DFT results

formula & space group & functional & near-Fermi-level density of states (DOS, window half-width ≈ 0.2 eV) [states/eV per atom] \\
\hline
Sr2Au3Ga & Pmm2, #25 & LDA & 0.527 \\